Calculated properties

In2Al2PAs3 in R3m by PET-MAD-S 1.6 (machine-learned potential) -> V/N 24.9 Å³/atom
Cu6PdRhN2 in P4/mmm, 1 + 1 superlattice by LDA (remark: doubtful: it includes the strain energy of another functional's geometry) -> formation enthalpy 0.14 eV per atom
SnSiGe in Pmna, No. 53, superlattice, 2/2 stacking by PBE -> calculated bandgap energy 0.00 eV
MoTiSi<sub>2</sub> in P-6m2, No. 187 by PET-OMAD-S (machine-learned potential) -> V/N 14.6 Å³/atom
Mg2ZnCdTe4 in P-4m2, 2 + 2 superlattice by PBEsol+SOC -> calculated bandgap energy 1.14 eV
ZrWSn2S8 in C2/m by revPBE -> density of states within about 0.4 eV of the Fermi energy 0.377 states/eV per atom
Ni<sub>6</sub>MoNb in P2<sub>1</sub>/m, No. 11, superlattice, 2/2 stacking by PBE -> calculated bandgap energy 0.00 eV
TaAsP in P2/c, No. 13, superlattice, 2/2 stacking by PET-OMAD-S (machine-learned potential) -> formation enthalpy -0.63 eV per atom
Mg4ZnCdAs4 in P-4m2, 1 + 1 superlattice by PET-OMat-S (machine-learned potential) -> Hill shear modulus 28.84 GPa, VRH-averaged elastic modulus E 74.14 GPa, C<sub>11</sub> 106.9 GPa, C<sub>12</sub> 30.79 GPa, C<sub>13</sub> 36.54 GPa, C<sub>33</sub> 96.62 GPa
SnBiSbTe4, sheet by PW91 -> E<sub>vac</sub> − E<sub>VBM</sub> 5.07 eV
Cd<sub>2</sub>Cs<sub>2</sub>Br<sub>3</sub>Cl<sub>3</sub> in R-3m, No. 166, superlattice, 1/1 stacking by r²SCAN -> density ρ 4.401 g/cm^3, ⟨d<sub>NN</sub>⟩ 2.915 angstrom, unit-cell parameter a 7.646 angstrom, unit-cell parameter c 18.71 angstrom, average nearest-neighbor distance around Cl (CN = 2) 2.641 angstrom, average nearest-neighbor distance around Br (CN = 2) 2.766 angstrom
Mo2TeSSe2 in R3m, 1 + 1 superlattice by PBE+D3(BJ) -> density ρ 7.022 g/cm^3, ⟨d<sub>NN</sub>⟩ 2.522 angstrom, unit-cell parameter a 3.302 angstrom, unit-cell parameter c 38.28 angstrom, average nearest-neighbor distance around S (CN = 3) 2.427 angstrom, average nearest-neighbor distance around Te (CN = 3) 2.699 angstrom